Relaxed structures from a DFT study of these cases:
- interstitial O in LuSi (Cmcm)
- interstitial O next to a vacancy of Lu in LuSi (Cmcm)
- off-center O on Si's site in LuSi (Cmcm)

They can include metastable forms and reference structures, such as a clean host or a free molecule. Learned potentials proposed many of the starting structures, and made any amorphous part.

A periodic cell (Lu96OSi96), relaxed in r2SCAN:
193
Lattice="16.5366 0 0 -8.2683 10.233 -11.2489 -8.2683 10.233 11.2489" pbc="T T T"
Si -6.201 9.429 -10.311
Si -2.067 9.429 -10.311
Si 2.056 9.387 -10.297
Si 6.212 9.387 -10.297
Si 2.074 11.041 -8.455
Si 6.194 11.041 -8.455
Lu -4.134 8.8 -8.433
Lu -0.004 8.794 -8.431
Lu 4.134 8.803 -8.442
Lu 8.272 8.794 -8.431
Si -6.204 11.042 -8.438
Si -2.064 11.042 -8.438
Lu -2.057 6.566 -6.584
Lu 2.066 6.556 -6.563
Lu 6.202 6.556 -6.563
Lu 10.326 6.566 -6.584
Si -6.202 9.438 -6.564
Si -2.066 9.438 -6.564
Si 2.07 9.435 -6.568
Si 6.198 9.435 -6.568
Lu -8.276 11.673 -6.566
Lu -4.134 11.678 -6.567
Lu 0.007 11.673 -6.566
Lu 4.134 11.676 -6.553
Si -0.003 5.922 -4.69
Si 4.134 5.923 -4.686
Si 8.271 5.922 -4.69
Si -4.134 5.982 -4.737
Lu -4.134 8.826 -4.701
Lu 0.001 8.8 -4.69
Lu 4.134 8.795 -4.687
Lu 8.267 8.8 -4.69
Si -6.204 11.044 -4.69
Si -2.064 11.044 -4.69
Si 2.07 11.037 -4.687
Si 6.199 11.037 -4.687
Lu -10.338 13.915 -4.686
Lu -6.201 13.912 -4.692
Lu -2.067 13.912 -4.692
Lu 2.069 13.915 -4.686
Si -12.402 16.171 -4.675
Si -8.266 16.151 -4.684
Si -4.134 16.153 -4.69
Si -0.003 16.151 -4.684
Si 12.402 4.468 -2.93
Si -0.004 4.314 -2.811
Si 4.134 4.311 -2.813
Si 8.272 4.314 -2.811
Lu -2.063 6.561 -2.814
Lu 2.064 6.553 -2.811
Lu 6.204 6.553 -2.811
Lu 10.331 6.561 -2.814
Si -6.2 9.433 -2.816
Si -2.068 9.433 -2.816
Si 2.067 9.426 -2.813
Si 6.201 9.426 -2.813
Lu -8.27 11.667 -2.813
Lu -4.134 11.672 -2.813
Lu 0.002 11.667 -2.813
Lu 4.134 11.667 -2.813
Si -8.269 14.537 -2.813
Si -4.134 14.541 -2.816
Si 0.001 14.537 -2.813
Si 4.134 14.545 -2.812
Lu -10.334 16.782 -2.806
Lu -6.202 16.768 -2.816
Lu -2.066 16.768 -2.816
Lu 2.065 16.782 -2.806
O 12.402 2.778 -0.937
Lu -2.109 3.629 -0.937
Lu 10.377 3.629 -0.937
Lu 2.069 3.677 -0.937
Lu 6.199 3.677 -0.937
Si -0.005 5.918 -0.937
Si 4.134 5.918 -0.937
Si 8.274 5.918 -0.937
Si -4.134 5.976 -0.937
Lu -4.134 8.812 -0.937
Lu -0.001 8.798 -0.937
Lu 4.134 8.795 -0.937
Lu 8.269 8.798 -0.937
Si -6.203 11.038 -0.937
Si -2.065 11.038 -0.937
Si 2.068 11.034 -0.937
Si 6.201 11.034 -0.937
Lu -10.336 13.906 -0.937
Lu -6.201 13.907 -0.937
Lu -2.067 13.907 -0.937
Lu 2.068 13.906 -0.937
Si -12.402 16.138 -0.937
Si -8.267 16.136 -0.937
Si -4.134 16.147 -0.937
Si -0.001 16.136 -0.937
Lu -12.402 19.025 -0.937
Lu -8.284 19 -0.937
Lu -4.134 19.013 -0.937
Lu 0.015 19 -0.937
Lu 12.402 1.468 0.824
Lu 0.004 1.437 0.933
Lu 4.134 1.436 0.938
Lu 8.264 1.437 0.933
Si -0.004 4.314 0.937
Si 4.134 4.311 0.938
Si 8.272 4.314 0.937
Lu -2.063 6.561 0.939
Lu 2.064 6.553 0.936
Lu 6.204 6.553 0.936
Lu 10.331 6.561 0.939
Si -6.2 9.433 0.941
Si -2.068 9.433 0.941
Si 2.067 9.426 0.938
Si 6.201 9.426 0.938
Lu -8.27 11.667 0.939
Lu -4.134 11.672 0.938
Lu 0.002 11.667 0.939
Lu 4.134 11.667 0.938
Si -8.269 14.537 0.939
Si -4.134 14.541 0.941
Si 0.001 14.537 0.939
Si 4.134 14.545 0.937
Lu -10.334 16.782 0.931
Lu -6.202 16.768 0.941
Lu -2.066 16.768 0.941
Lu 2.065 16.782 0.931
Si 12.402 4.468 1.055
Lu -2.074 3.684 2.805
Lu 2.065 3.684 2.812
Lu 6.204 3.684 2.812
Lu 10.343 3.684 2.805
Si -0.003 5.922 2.815
Si 4.134 5.923 2.811
Si 8.271 5.922 2.815
Lu -4.134 8.826 2.826
Lu 0.001 8.8 2.815
Lu 4.134 8.795 2.812
Lu 8.267 8.8 2.815
Si -6.204 11.044 2.815
Si -2.064 11.044 2.815
Si 2.07 11.037 2.812
Si 6.199 11.037 2.812
Lu -10.338 13.915 2.812
Lu -6.201 13.912 2.817
Lu -2.067 13.912 2.817
Lu 2.069 13.915 2.812
Si -12.402 16.171 2.8
Si -8.266 16.151 2.809
Si -4.134 16.153 2.815
Si -0.003 16.151 2.809
Si -4.134 5.982 2.862
Si -0.004 4.314 4.685
Si 4.134 4.317 4.683
Si 8.273 4.314 4.685
Si 12.402 4.321 4.69
Lu -2.057 6.566 4.709
Lu 2.066 6.556 4.688
Lu 6.202 6.556 4.688
Lu 10.326 6.566 4.709
Si -6.202 9.438 4.689
Si -2.066 9.438 4.689
Si 2.07 9.435 4.693
Si 6.198 9.435 4.693
Lu -8.276 11.673 4.692
Lu -4.134 11.678 4.692
Lu 0.007 11.673 4.692
Lu 4.134 11.676 4.678
Si -8.273 14.546 4.689
Si -4.134 14.55 4.691
Si 0.004 14.546 4.689
Si 4.134 14.554 4.684
Lu -4.134 8.8 6.558
Lu -0.004 8.794 6.556
Lu 4.134 8.803 6.567
Lu 8.272 8.794 6.556
Si -6.204 11.042 6.564
Si -2.064 11.042 6.564
Si 2.074 11.041 6.58
Si 6.194 11.041 6.58
Lu -10.343 13.917 6.569
Lu -6.204 13.917 6.562
Lu -2.065 13.917 6.562
Lu 2.074 13.917 6.569
Si -6.201 9.429 8.436
Si -2.067 9.429 8.436
Si 2.056 9.387 8.422
Si 6.212 9.387 8.422
Lu -8.264 11.67 8.442
Lu -4.134 11.669 8.436
Lu -0.004 11.67 8.442
Lu 4.134 11.701 8.55
Si 1.974 10.901 10.311
Si 6.294 10.901 10.311
Si -6.196 11.033 10.311
Si -2.072 11.033 10.311

A periodic cell (Lu95OSi96), relaxed in r2SCAN:
192
Lattice="16.5366 0 0 -8.2683 10.233 -11.2489 -8.2683 10.233 11.2489" pbc="T T T"
Si -6.201 9.424 -10.309
Si -2.068 9.424 -10.309
Si 2.047 9.398 -10.311
Si 6.222 9.398 -10.311
Si 2.065 11.035 -8.45
Si 6.204 11.035 -8.45
Lu -4.134 8.797 -8.428
Lu -0.004 8.791 -8.431
Lu 4.134 8.796 -8.44
Lu 8.273 8.791 -8.431
Si -6.206 11.04 -8.441
Si -2.062 11.04 -8.441
Lu -2.059 6.558 -6.578
Lu 2.066 6.553 -6.565
Lu 6.202 6.553 -6.565
Lu 10.328 6.558 -6.578
Si -6.204 9.438 -6.565
Si -2.064 9.438 -6.565
Si 2.068 9.425 -6.563
Si 6.2 9.425 -6.563
Lu -8.276 11.671 -6.566
Lu -4.134 11.679 -6.569
Lu 0.007 11.671 -6.566
Lu 4.134 11.673 -6.552
Si -0.002 5.915 -4.692
Si 4.134 5.919 -4.689
Si 8.27 5.915 -4.692
Si -4.134 5.982 -4.73
Lu -4.134 8.832 -4.709
Lu 0 8.796 -4.688
Lu 4.134 8.791 -4.687
Lu 8.268 8.796 -4.688
Si -6.206 11.048 -4.692
Si -2.063 11.048 -4.692
Si 2.069 11.031 -4.687
Si 6.199 11.031 -4.687
Lu -10.338 13.91 -4.683
Lu -6.203 13.918 -4.692
Lu -2.066 13.918 -4.692
Lu 2.07 13.91 -4.683
Si -8.271 16.149 -4.682
Si 0.003 16.149 -4.682
Si -12.402 16.159 -4.667
Si -4.134 16.164 -4.693
Si 12.402 4.488 -2.894
Si -0.004 4.301 -2.823
Si 4.134 4.308 -2.815
Si 8.272 4.301 -2.823
Lu 2.063 6.548 -2.811
Lu 6.205 6.548 -2.811
Lu -2.06 6.568 -2.822
Lu 10.329 6.568 -2.822
Si -6.201 9.441 -2.819
Si -2.067 9.441 -2.819
Si 2.066 9.423 -2.812
Si 6.202 9.423 -2.812
Lu -8.272 11.668 -2.812
Lu -4.134 11.679 -2.816
Lu 0.004 11.668 -2.812
Lu 4.134 11.661 -2.812
Si -8.27 14.538 -2.812
Si 0.002 14.538 -2.812
Si 4.134 14.536 -2.808
Si -4.134 14.552 -2.817
Lu -10.338 16.777 -2.803
Lu -6.203 16.785 -2.817
Lu -2.065 16.785 -2.817
Lu 2.069 16.777 -2.803
Lu -2.102 3.618 -0.962
Lu 10.37 3.618 -0.962
Si -4.134 6.046 -0.96
Lu -4.134 19.058 -0.964
Lu 2.072 3.673 -0.938
Lu 6.196 3.673 -0.938
Si -0.012 5.905 -0.942
Si 4.134 5.913 -0.938
Si 8.28 5.905 -0.942
Lu -4.134 8.84 -0.94
Lu -0.005 8.791 -0.94
Lu 4.134 8.789 -0.935
Lu 8.273 8.791 -0.94
Si -6.206 11.041 -0.938
Si -2.062 11.041 -0.938
Si 2.067 11.029 -0.936
Si 6.201 11.029 -0.936
Lu -10.336 13.902 -0.935
Lu -6.2 13.912 -0.939
Lu -2.068 13.912 -0.939
Lu 2.068 13.902 -0.935
Si -12.402 16.133 -0.934
Si -8.268 16.138 -0.939
Si 0 16.138 -0.939
Si -4.134 16.158 -0.939
Lu -12.402 19.019 -0.941
Lu -8.286 19.004 -0.944
Lu 0.018 19.004 -0.944
O 12.402 3.129 -0.373
Lu -0.002 1.425 0.918
Lu 4.134 1.431 0.94
Lu 8.271 1.425 0.918
Lu 12.402 1.397 0.897
Si -0.011 4.298 0.931
Si 4.134 4.308 0.94
Si 8.279 4.298 0.931
Lu -2.088 6.521 0.933
Lu 2.061 6.548 0.934
Lu 6.207 6.548 0.934
Lu 10.356 6.521 0.933
Si -6.201 9.426 0.937
Si -2.067 9.426 0.937
Si 2.065 9.421 0.938
Si 6.203 9.421 0.938
Lu -8.271 11.665 0.938
Lu -4.134 11.676 0.938
Lu 0.003 11.665 0.938
Lu 4.134 11.663 0.938
Si -8.269 14.537 0.937
Si -4.134 14.546 0.938
Si 0.001 14.537 0.937
Si 4.134 14.544 0.939
Lu -10.336 16.779 0.935
Lu -6.202 16.776 0.934
Lu -2.066 16.776 0.934
Lu 2.067 16.779 0.935
Si 12.402 4.377 0.97
Lu -2.084 3.689 2.82
Lu 2.061 3.684 2.811
Lu 6.207 3.684 2.811
Lu 10.352 3.689 2.82
Si -0.01 5.917 2.81
Si 4.134 5.922 2.811
Si 8.278 5.917 2.81
Lu -4.134 8.82 2.81
Lu -0.006 8.792 2.808
Lu 4.134 8.791 2.811
Lu 8.275 8.792 2.808
Si -6.206 11.039 2.813
Si -2.063 11.039 2.813
Si 2.066 11.034 2.816
Si 6.202 11.034 2.816
Lu -10.339 13.911 2.812
Lu -6.204 13.912 2.814
Lu -2.065 13.912 2.814
Lu 2.071 13.911 2.812
Si -8.267 16.147 2.809
Si -0.001 16.147 2.809
Si -12.402 16.167 2.805
Si -4.134 16.154 2.81
Si -4.134 6.006 2.875
Si -0.009 4.313 4.686
Si 4.134 4.319 4.683
Si 8.278 4.313 4.686
Si 12.402 4.336 4.697
Lu -2.063 6.568 4.706
Lu 2.062 6.559 4.689
Lu 6.207 6.559 4.689
Lu 10.332 6.568 4.706
Si -6.2 9.437 4.687
Si -2.068 9.437 4.687
Si 2.055 9.433 4.693
Si 6.213 9.433 4.693
Lu -8.277 11.666 4.699
Lu -4.134 11.675 4.686
Lu 0.008 11.666 4.699
Lu 4.134 11.667 4.676
Si -8.279 14.542 4.691
Si -4.134 14.548 4.684
Si 0.011 14.542 4.691
Si 4.134 14.543 4.699
Lu -4.134 8.802 6.575
Lu -0.012 8.788 6.562
Lu 4.134 8.837 6.575
Lu 8.281 8.788 6.562
Si -6.197 11.039 6.558
Si -2.071 11.039 6.558
Si 2.106 11.007 6.597
Si 6.162 11.007 6.597
Lu -10.355 13.897 6.574
Lu -6.197 13.913 6.557
Lu -2.071 13.913 6.557
Lu 2.086 13.897 6.574
Si -6.191 9.425 8.436
Si -2.077 9.425 8.436
Si 2.045 9.405 8.422
Si 6.223 9.405 8.422
Lu -8.237 11.655 8.436
Lu -4.134 11.667 8.437
Lu -0.032 11.655 8.436
Si 2.053 10.928 10.283
Si 6.215 10.928 10.283
Si -6.194 11.031 10.314
Si -2.074 11.031 10.314

A periodic cell (Lu96OSi95), relaxed in r2SCAN:
192
Lattice="16.5366 0 0 -8.2683 10.233 -11.2489 -8.2683 10.233 11.2489" pbc="T T T"
Si -6.2 9.434 -10.316
Si -2.058 9.439 -10.32
Si 2.072 9.428 -10.306
Si 6.201 9.413 -10.299
Lu -4.131 8.808 -8.459
Lu -0.001 8.798 -8.439
Lu 4.132 8.794 -8.426
Lu 8.27 8.8 -8.44
Si -6.204 11.045 -8.446
Si -2.06 11.043 -8.445
Si 2.068 11.035 -8.431
Si 6.205 11.039 -8.435
Lu -2.104 6.557 -6.557
Lu 6.206 6.553 -6.557
Lu 10.353 6.569 -6.581
Si -6.202 9.441 -6.572
Si -2.067 9.435 -6.572
Si 2.062 9.428 -6.557
Si 6.204 9.428 -6.558
Lu -8.269 11.674 -6.563
Lu -4.135 11.674 -6.573
Lu 0 11.671 -6.563
Lu 4.136 11.672 -6.561
Lu 2.053 6.549 -6.549
Si -4.172 5.936 -4.701
Si -0.036 5.923 -4.682
Si 4.131 5.923 -4.681
Si 8.285 5.93 -4.69
Lu -4.138 8.815 -4.701
Lu -0.012 8.794 -4.687
Lu 4.133 8.796 -4.688
Lu 8.275 8.801 -4.689
Si -6.202 11.047 -4.691
Si -2.068 11.044 -4.693
Si 2.064 11.034 -4.686
Si 6.203 11.036 -4.687
Lu -10.332 13.912 -4.682
Lu -6.202 13.914 -4.693
Lu -2.071 13.911 -4.693
Lu 2.067 13.909 -4.683
Si -12.4 16.146 -4.677
Si -4.136 16.14 -4.695
Si -0.003 16.144 -4.687
Si -8.264 16.155 -4.687
O 13.054 3.308 -2.812
Si -0.046 4.314 -2.812
Si 4.137 4.314 -2.812
Si 8.343 4.323 -2.812
Lu 2.043 6.546 -2.812
Lu -2.118 6.596 -2.812
Lu 6.211 6.553 -2.812
Lu 10.354 6.585 -2.812
Si -6.2 9.446 -2.812
Si -2.074 9.445 -2.812
Si 2.062 9.42 -2.812
Si 6.203 9.428 -2.812
Lu -8.269 11.675 -2.812
Lu -4.135 11.676 -2.812
Lu -0.002 11.67 -2.812
Lu 4.134 11.667 -2.812
Si -8.264 14.548 -2.812
Si -4.137 14.539 -2.812
Si -0.003 14.539 -2.812
Si 4.136 14.548 -2.812
Lu -10.331 16.788 -2.812
Lu -6.195 16.78 -2.812
Lu -2.072 16.765 -2.812
Lu 2.065 16.782 -2.812
Lu -2.241 3.659 -1.076
Lu 2.057 3.681 -0.942
Lu 6.22 3.689 -0.948
Lu 10.4 3.704 -0.938
Si -4.172 5.936 -0.923
Si -0.036 5.923 -0.942
Si 4.131 5.923 -0.944
Si 8.285 5.93 -0.934
Lu -4.138 8.815 -0.923
Lu -0.012 8.794 -0.937
Lu 4.133 8.796 -0.936
Lu 8.275 8.801 -0.935
Si -6.202 11.047 -0.933
Si -2.068 11.044 -0.932
Si 2.064 11.034 -0.939
Si 6.203 11.036 -0.938
Lu -10.332 13.912 -0.943
Lu -6.202 13.914 -0.932
Lu -2.071 13.911 -0.932
Lu 2.067 13.909 -0.941
Si -12.4 16.146 -0.948
Si -4.136 16.14 -0.93
Si -0.003 16.144 -0.938
Si -8.264 16.155 -0.937
Lu -12.396 19.033 -0.947
Lu -8.26 19.032 -0.938
Lu -4.131 19 -0.921
Lu 0.008 19.013 -0.931
Lu -0.006 1.439 0.926
Lu 4.14 1.44 0.928
Lu 8.287 1.445 0.927
Si -0.044 4.31 0.91
Si 4.134 4.312 0.926
Si 8.291 4.313 0.928
Lu 2.053 6.549 0.925
Lu -2.104 6.557 0.933
Lu 6.206 6.553 0.932
Si -6.202 9.441 0.947
Si -2.067 9.435 0.947
Si 2.062 9.428 0.933
Si 6.204 9.428 0.933
Lu -8.269 11.674 0.939
Lu -4.135 11.674 0.948
Lu 0 11.671 0.938
Lu 4.136 11.672 0.937
Si -8.272 14.549 0.943
Si 0.001 14.544 0.939
Si 4.136 14.553 0.924
Lu -10.33 16.794 0.922
Lu -6.203 16.783 0.946
Lu -2.068 16.778 0.944
Lu 2.064 16.788 0.922
Lu 12.408 1.428 0.968
Si 12.399 4.332 0.952
Lu 10.353 6.569 0.957
Si -4.138 14.543 0.952
Lu -2.075 3.684 2.817
Lu 2.053 3.684 2.792
Lu 6.208 3.683 2.799
Lu 10.341 3.683 2.816
Si -0.015 5.92 2.801
Si 4.129 5.919 2.8
Si 8.275 5.921 2.812
Lu -4.131 8.808 2.834
Lu -0.001 8.798 2.815
Lu 4.132 8.794 2.801
Lu 8.27 8.8 2.816
Si -6.204 11.045 2.822
Si -2.06 11.043 2.821
Si 2.068 11.035 2.807
Si 6.205 11.039 2.811
Lu -10.343 13.917 2.807
Lu -6.216 13.917 2.833
Lu -2.06 13.916 2.825
Lu 2.073 13.915 2.808
Si -12.4 16.177 2.765
Si -8.283 16.153 2.824
Si -4.139 16.152 2.824
Si 0.007 16.154 2.812
Si -4.132 5.944 2.86
Si -0.003 4.316 4.682
Si 4.13 4.31 4.672
Si 8.269 4.311 4.685
Si 12.404 4.32 4.7
Lu 2.065 6.55 4.678
Lu 6.2 6.545 4.681
Lu -2.062 6.561 4.703
Lu 10.333 6.555 4.702
Si -6.2 9.434 4.691
Si -2.058 9.439 4.695
Si 2.072 9.428 4.681
Si 6.201 9.413 4.674
Lu -8.274 11.672 4.698
Lu -4.128 11.673 4.697
Lu 0.019 11.678 4.698
Lu 4.14 11.661 4.656
Si -8.312 14.543 4.714
Si -4.134 14.545 4.699
Si 0.023 14.546 4.696
Si 4.131 14.565 4.672
Lu 4.137 8.767 6.546
Lu -4.127 8.801 6.571
Lu 0.009 8.799 6.563
Lu 8.277 8.78 6.555
Si -6.199 11.038 6.562
Si -2.053 11.047 6.568
Si 2.096 11.039 6.56
Si 6.218 10.981 6.554
Lu -6.212 13.914 6.566
Lu -2.048 13.922 6.573
Lu 2.132 13.937 6.563
Lu -10.51 13.892 6.701
Si -6.195 9.424 8.437
Si -2.057 9.435 8.437
Si 2.069 9.405 8.437
Si 6.214 9.382 8.437
Lu -8.245 11.642 8.437
Lu 4.181 11.577 8.437
Lu -4.13 11.675 8.437
Lu 0.03 11.681 8.437
Si -6.199 11.038 10.311
Si -2.053 11.047 10.306
Si 2.096 11.039 10.313
Si 6.218 10.981 10.319

A periodic cell (Lu96OSi95), relaxed in r2SCAN:
192
Lattice="16.5366 0 0 -8.2683 10.233 -11.2489 -8.2683 10.233 11.2489" pbc="T T T"
Si -6.206 9.437 -10.318
Si -2.063 9.437 -10.318
Si 2.07 9.418 -10.299
Si 6.198 9.418 -10.299
Lu -4.134 8.807 -8.454
Lu -0.003 8.797 -8.438
Lu 4.134 8.786 -8.418
Lu 8.271 8.797 -8.438
Si -6.209 11.044 -8.447
Si -2.059 11.044 -8.447
Si 2.065 11.031 -8.429
Si 6.204 11.031 -8.429
Lu -2.1 6.56 -6.564
Lu 10.368 6.56 -6.564
Si -6.2 9.437 -6.569
Si -2.068 9.437 -6.569
Si 2.062 9.421 -6.553
Si 6.206 9.421 -6.553
Lu -8.268 11.671 -6.563
Lu -4.134 11.675 -6.575
Lu 0 11.671 -6.563
Lu 4.134 11.668 -6.563
Lu 2.056 6.548 -6.548
Lu 6.212 6.548 -6.548
Si -4.134 5.897 -4.665
Si -0.029 5.921 -4.685
Si 4.134 5.925 -4.675
Si 8.297 5.921 -4.685
Lu -4.134 8.81 -4.698
Lu -0.011 8.798 -4.686
Lu 4.134 8.797 -4.686
Lu 8.279 8.798 -4.686
Si -6.2 11.049 -4.693
Si -2.068 11.049 -4.693
Si 2.065 11.034 -4.686
Si 6.204 11.034 -4.686
Lu -10.334 13.911 -4.682
Lu -6.2 13.914 -4.696
Lu -2.069 13.914 -4.696
Lu 2.066 13.911 -4.682
Si -12.402 16.145 -4.682
Si -8.265 16.15 -4.689
Si -4.134 16.139 -4.7
Si -0.003 16.15 -4.689
Si -0.103 4.31 -2.806
Si 4.134 4.315 -2.812
Si 8.372 4.31 -2.806
Lu 2.043 6.549 -2.808
Lu 6.225 6.549 -2.808
Lu -2.096 6.607 -2.815
Lu 10.365 6.607 -2.815
Si 2.063 9.426 -2.811
Si 6.205 9.426 -2.811
Si -6.198 9.458 -2.813
Si -2.07 9.458 -2.813
Lu -8.268 11.677 -2.813
Lu -4.134 11.683 -2.814
Lu 0 11.677 -2.813
Lu 4.134 11.669 -2.812
Si -8.266 14.544 -2.813
Si -4.134 14.54 -2.813
Si -0.002 14.544 -2.813
Si 4.134 14.551 -2.813
Lu -10.333 16.787 -2.813
Lu -6.197 16.766 -2.814
Lu -2.071 16.766 -2.814
Lu 2.065 16.787 -2.813
O 12.402 3.285 -2.379
Lu -2.345 3.665 -1.103
Lu 10.614 3.665 -1.103
Lu 2.046 3.685 -0.949
Lu 6.222 3.685 -0.949
Si -0.038 5.927 -0.943
Si 4.134 5.922 -0.945
Si 8.306 5.927 -0.943
Si -4.134 6.038 -0.9
Lu -0.011 8.802 -0.935
Lu 4.134 8.795 -0.938
Lu 8.279 8.802 -0.935
Lu -4.134 8.851 -0.923
Si 2.065 11.036 -0.937
Si 6.203 11.036 -0.937
Si -6.204 11.056 -0.93
Si -2.064 11.056 -0.93
Lu -10.335 13.912 -0.942
Lu -6.201 13.918 -0.93
Lu -2.067 13.918 -0.93
Lu 2.066 13.912 -0.942
Si -4.134 16.14 -0.928
Si -12.402 16.152 -0.947
Si -8.267 16.151 -0.936
Si -0.001 16.151 -0.936
Lu -12.402 19.037 -0.947
Lu -8.267 19.024 -0.933
Lu -4.134 18.996 -0.916
Lu -0.002 19.024 -0.933
Lu -0.022 1.443 0.925
Lu 4.134 1.441 0.927
Lu 8.29 1.443 0.925
Si -0.065 4.308 0.896
Si 4.134 4.31 0.921
Si 8.334 4.308 0.896
Lu 2.051 6.548 0.919
Lu 6.218 6.548 0.919
Lu -2.088 6.57 0.941
Lu 10.357 6.57 0.941
Si 2.065 9.427 0.934
Si 6.204 9.427 0.934
Lu -8.272 11.675 0.943
Lu 0.003 11.675 0.943
Lu 4.134 11.672 0.936
Si -8.273 14.548 0.944
Si 0.004 14.548 0.944
Si 4.134 14.552 0.927
Lu -10.332 16.792 0.926
Lu -6.203 16.779 0.95
Lu -2.065 16.779 0.95
Lu 2.064 16.792 0.926
Lu 12.402 1.415 0.999
Si 12.402 4.378 0.98
Si -6.203 9.446 0.951
Si -2.065 9.446 0.951
Lu -4.134 11.68 0.953
Si -4.134 14.543 0.954
Lu -2.074 3.679 2.816
Lu 2.048 3.684 2.784
Lu 6.22 3.684 2.784
Lu 10.343 3.679 2.816
Si -0.013 5.914 2.798
Si 4.134 5.919 2.793
Si 8.281 5.914 2.798
Lu -4.134 8.816 2.843
Lu 0 8.797 2.815
Lu 4.134 8.792 2.802
Lu 8.268 8.797 2.815
Si -6.208 11.047 2.825
Si -2.061 11.047 2.825
Si 2.069 11.033 2.81
Si 6.199 11.033 2.81
Lu -10.345 13.915 2.814
Lu -6.213 13.917 2.833
Lu -2.055 13.917 2.833
Lu 2.076 13.915 2.814
Si -4.134 16.149 2.828
Si -12.402 16.177 2.769
Si -8.281 16.152 2.822
Si 0.013 16.152 2.822
Si -4.134 5.945 2.863
Si -0.004 4.312 4.68
Si 4.134 4.308 4.663
Si 8.272 4.312 4.68
Si 12.402 4.316 4.7
Lu 2.066 6.547 4.675
Lu 6.202 6.547 4.675
Lu -2.06 6.558 4.703
Lu 10.328 6.558 4.703
Si -6.206 9.438 4.694
Si -2.062 9.438 4.694
Si 2.072 9.422 4.679
Si 6.197 9.422 4.679
Lu -8.286 11.675 4.697
Lu -4.134 11.676 4.702
Lu 0.017 11.675 4.697
Lu 4.134 11.666 4.675
Si -8.304 14.541 4.709
Si -4.134 14.545 4.707
Si 0.036 14.541 4.709
Si 4.134 14.566 4.679
Lu 4.134 8.765 6.548
Lu -4.134 8.8 6.566
Lu 0 8.791 6.559
Lu 8.268 8.791 6.559
Si -6.21 11.045 6.568
Si -2.058 11.045 6.568
Si 2.071 11.021 6.564
Si 6.197 11.021 6.564
Lu -10.443 13.915 6.599
Lu -6.224 13.919 6.577
Lu -2.044 13.919 6.577
Lu 2.175 13.915 6.599
Si -6.205 9.432 8.437
Si -2.063 9.432 8.437
Si 2.057 9.375 8.436
Si 6.211 9.375 8.436
Lu 4.134 11.519 8.421
Lu -8.283 11.663 8.441
Lu -4.134 11.676 8.436
Lu 0.015 11.663 8.441
Si -6.21 11.044 10.309
Si -2.058 11.044 10.309
Si 2.074 10.996 10.315
Si 6.194 10.996 10.315
